ωB97M-V//ωB97X-D3(BJ) predicts that the gas-phase dissociative ionization e⁻ + RhCp(CO)(OH2) → RhCp(CO)⁺ + H2O + 2 e⁻ (remark: not checked against measurements) has a thermodynamic energy threshold E_thr at 0 K of 7.48 eV.
B2GP-PLYP-D3(BJ)//ωB97X-D3(BJ) gives the gas-phase ion-pair formation e⁻ + phenol → C6H5O⁺ (SMILES Oc1[c]cccc1) + H⁻ + e⁻ (remark: not checked against measurements) a thermodynamic energy threshold E_thr at 0 K of 12.78 eV.
PBE0-D3(BJ)//ωB97X-D3(BJ) predicts that the gas-phase dissociative electron attachment e⁻ + ZrCpF2 → ZrF2 + Cp⁻ (remark: not checked against measurements; a ground state's spin is unsure) has a thermodynamic energy threshold E_thr at 0 K of 2.85 eV.
r2SCAN-D4//ωB97X-D3(BJ) gives dissociative electron capture by gaseous FeF(CO)4 to give Fe(CO)4 + F⁻ (remark: not checked against measurements; a ground state's spin is unsure) a thermodynamic energy threshold E_thr at 0 K of 0.47 eV.
B2GP-PLYP-D3(BJ)//ωB97X-D3(BJ) gives the reaction In(NCO)(g) + e⁻ → In⁻(g) + NCO(g) (remark: not checked against measurements; an atom's spin-orbit lowering may be too small) a thermodynamic energy threshold E_thr at 0 K of 4.10 eV.
CCSD(T)//ωB97X-D3(BJ) gives the gas-phase ion-pair formation e⁻ + GeMe(NMe2) → Ge(NMe2)⁺ + CH3⁻ + e⁻ (remark: not checked against measurements) a thermodynamic energy threshold E_thr at 0 K of 9.11 eV.
PBE0-D3(BJ)//ωB97X-D3(BJ) predicts that the gas-phase dissociative electron attachment e⁻ + MgH(iPr) → MgH + iPr⁻ (remark: not checked against measurements) has a thermodynamic energy threshold E_thr at 0 K of 2.37 eV.
CCSD(T)//ωB97X-D3(BJ) gives the electron-induced dipolar dissociation of gaseous SiOBr2 into Br⁻ and SiOBr⁺ (remark: not checked against measurements) a thermodynamic energy threshold E_thr at 0 K of 9.27 eV.
PBE0-D3(BJ)//ωB97X-D3(BJ) gives the gas-phase ion-pair formation e⁻ + AlH(OH)2 → Al(OH)2⁺ + H⁻ + e⁻ (remark: not checked against measurements; a structure keeps a stray imaginary mode) a thermodynamic energy threshold E_thr at 0 K of 10.24 eV.
ωB97M-V//ωB97X-D3(BJ) predicts that the gas-phase dissociative ionization e⁻ + AlH2(NH2) → AlH2 + NH2⁺ + 2 e⁻ (remark: not checked against measurements) has a thermodynamic energy threshold E_thr at 0 K of 15.83 eV.
r2SCAN-D4//ωB97X-D3(BJ) gives dissociative electron capture by gaseous RuO2Br2 to give RuOBr2 + O⁻ (remark: not checked against measurements; a ground state's spin is unsure) a thermodynamic energy threshold E_thr at 0 K of 2.86 eV.
ωB97M-V//ωB97X-D3(BJ) predicts that the gas-phase ion-pair formation e⁻ + SiMe3(StBu) → SiMe2(StBu)⁺ + CH3⁻ + e⁻ (remark: not checked against measurements) has a thermodynamic energy threshold E_thr at 0 K of 9.57 eV.